Computed values

Calculations on the reaction MoBr4(gas) + 4 SiH3CH3(gas) ⟶ MoSi2(solid) + 2 SiBr2(gas) + 6 H2(gas) + 4 CH3(gas) with optB88-vdW//rev-vdW-DF2 (remark: this method missed its lab check, putting depositions too far uphill) yield a ΔE_elec of reaction of 7.93 eV, a reaction free energy ΔG(T = 200 °C, p_i = 1 bar for each gas) of 3.06 eV, a reaction free energy ΔG(T = 300 °C, p_i = 1 bar for each gas) of 2.20 eV and a reaction free energy ΔG(T = 400 °C, p_i = 1 bar for each gas) of 1.32 eV.
Calculations on the reaction Co(CO)4(gas) + 2 SiH3N(CH3)2(gas) ⟶ CoSi2(solid) + 2 CH3NCH2(gas) + 4 CO(gas) + 4 H2(gas) with rev-vdW-DF2 (remark: this method missed its lab check, putting depositions too far uphill) yield a ΔE_elec of reaction of 3.54 eV, a reaction free energy ΔG(T = 200 °C, p_i = 1 bar for each gas) of -1.25 eV, a reaction free energy ΔG(T = 300 °C, p_i = 1 bar for each gas) of -2.11 eV and a reaction free energy ΔG(T = 400 °C, p_i = 1 bar for each gas) of -2.97 eV.
With optB88-vdW//rev-vdW-DF2, we obtain for the reaction Ru(Me-amd)2(CO)2(g) + 10 N2O(g) → Ru(s) + 6 CO2(g) + 4 HCN(g) + 7 H2(g) + 10 N2(g) (Me-amd: N,N'-dimethylacetamidinate) (remark: this method missed its lab check, putting depositions too far uphill) a ΔE_elec of reaction of -16.53 eV, a reaction free energy ΔG(T = 200 °C, p_i = 1 bar for each gas) of -29.11 eV, a reaction free energy ΔG(T = 300 °C, p_i = 1 bar for each gas) of -31.28 eV and a reaction free energy ΔG(T = 400 °C, p_i = 1 bar for each gas) of -33.48 eV.
With r2SCAN+rVV10//rev-vdW-DF2, we obtain for the reaction Rh(acac)3(g) + 3/2 Al(CH3)3(g) → Rh(s) + 3/2 Al(acac)(CH3)2(g) + 3/2 Hacac(g) + 3/4 C2H4(g) (Hacac: acetylacetone (enol), acac: acetylacetonate) (remark: this method missed its lab check, putting depositions too far uphill) a ΔE_elec of reaction of -2.85 eV, a reaction free energy ΔG(T = 200 °C, p_i = 1 bar for each gas) of -3.82 eV, a reaction free energy ΔG(T = 300 °C, p_i = 1 bar for each gas) of -4.00 eV and a reaction free energy ΔG(T = 400 °C, p_i = 1 bar for each gas) of -4.19 eV.
With rev-vdW-DF2, we obtain for the reaction Mo(acac)3(g) + 3/2 Si2H6(g) → Mo(s) + 3 SiH3OC(CH3)(CHC(CH3)(O))(g) (acac: acetylacetonate) (remark: this method missed its lab check, putting depositions too far uphill) a ΔE_elec of reaction of -0.27 eV, a reaction free energy ΔG(T = 200 °C, p_i = 1 bar for each gas) of -0.69 eV, a reaction free energy ΔG(T = 300 °C, p_i = 1 bar for each gas) of -0.79 eV and a reaction free energy ΔG(T = 400 °C, p_i = 1 bar for each gas) of -0.88 eV.
Calculations on the reaction 3 MoH2Cp2(g) + SiCl4(g) + 8 H2(g) → Mo3Si(s) + 3 CpH(g) + 15/2 C2H4(g) + 4 HCl(g) with rev-vdW-DF2 (remark: this method missed its lab check, putting depositions too far uphill) yield a ΔE_elec of reaction of 2.00 eV, a reaction free energy ΔG(T = 200 °C, p_i = 1 bar for each gas) of -0.28 eV, a reaction free energy ΔG(T = 300 °C, p_i = 1 bar for each gas) of -0.98 eV and a reaction free energy ΔG(T = 400 °C, p_i = 1 bar for each gas) of -1.63 eV.
Calculations on the reaction 4/3 RuAl(s) + RuCl4(g) → 4/3 AlCl3(s) + 7/3 Ru(s) with optB88-vdW//rev-vdW-DF2 (remark: this method missed its lab check, putting depositions too far uphill) yield a ΔE_elec of reaction of -6.16 eV, a reaction free energy ΔG(T = 200 °C, p_i = 1 bar for each gas) of -4.99 eV, a reaction free energy ΔG(T = 300 °C, p_i = 1 bar for each gas) of -4.76 eV and a reaction free energy ΔG(T = 400 °C, p_i = 1 bar for each gas) of -4.54 eV.
With r2SCAN+rVV10//rev-vdW-DF2, we obtain for the reaction W((CH3)3CN)2(N(CH3)2)2(g) + 5 SiH2Cl2(g) → WSi2(s) + 2 CH3C(CH2)CH3(g) + 2 CH3NCH2(g) + 3 SiCl2(g) + 2 H2(g) + 4 HCl(g) + 2 NH3(g) (remark: this method missed its lab check, putting depositions too far uphill) a ΔE_elec of reaction of 10.00 eV, a reaction free energy ΔG(T = 200 °C, p_i = 1 bar for each gas) of 3.32 eV, a reaction free energy ΔG(T = 300 °C, p_i = 1 bar for each gas) of 2.04 eV and a reaction free energy ΔG(T = 400 °C, p_i = 1 bar for each gas) of 0.75 eV.
Calculations on the reaction RuCp2(g) + Al(C2H5)3(g) → RuAl(s) + 2 CpH(g) + 3 C2H4(g) + 1/2 H2(g) with r2SCAN+rVV10//rev-vdW-DF2 (remark: this method missed its lab check, putting depositions too far uphill) yield a ΔE_elec of reaction of 1.73 eV, a reaction free energy ΔG(T = 200 °C, p_i = 1 bar for each gas) of -0.97 eV, a reaction free energy ΔG(T = 300 °C, p_i = 1 bar for each gas) of -1.48 eV and a reaction free energy ΔG(T = 400 °C, p_i = 1 bar for each gas) of -1.97 eV.
With optB88-vdW//rev-vdW-DF2, we obtain for the reaction Ni(EtCp)2(g) + 2 SiH3N(CH3)2(g) → NiSi2(s) + 2 cyclo[C(CCH2)CHCHCHCH](g) + 2 CH3NCH2(g) + 7 H2(g) (remark: this method missed its lab check, putting depositions too far uphill) a ΔE_elec of reaction of 6.95 eV, a reaction free energy ΔG(T = 200 °C, p_i = 1 bar for each gas) of 0.78 eV, a reaction free energy ΔG(T = 300 °C, p_i = 1 bar for each gas) of -0.24 eV and a reaction free energy ΔG(T = 400 °C, p_i = 1 bar for each gas) of -1.28 eV.
Calculations on the reaction Ir(MeCp)(cod)(g) + 7 N2H4(g) → Ir(s) + 14 HCN(g) + 33/2 H2(g) (cod: 1,5-cyclooctadiene) with rev-vdW-DF2 (remark: this method missed its lab check, putting depositions too far uphill) yield a ΔE_elec of reaction of 16.88 eV, a reaction free energy ΔG(T = 200 °C, p_i = 1 bar for each gas) of -2.98 eV, a reaction free energy ΔG(T = 300 °C, p_i = 1 bar for each gas) of -6.18 eV and a reaction free energy ΔG(T = 400 °C, p_i = 1 bar for each gas) of -9.42 eV.
With rev-vdW-DF2, we obtain for the reaction TiCpCl3(g) + 12 Al(CH3)2Cl(g) → Al3Ti(s) + 6 Al(CH3)Cl2(g) + 3 AlCl(g) + 5/2 C2H2(g) + 18 CH3(g) (remark: this method missed its lab check, putting depositions too far uphill) a ΔE_elec of reaction of 43.01 eV, a reaction free energy ΔG(T = 200 °C, p_i = 1 bar for each gas) of 30.48 eV, a reaction free energy ΔG(T = 300 °C, p_i = 1 bar for each gas) of 28.27 eV and a reaction free energy ΔG(T = 400 °C, p_i = 1 bar for each gas) of 26.08 eV.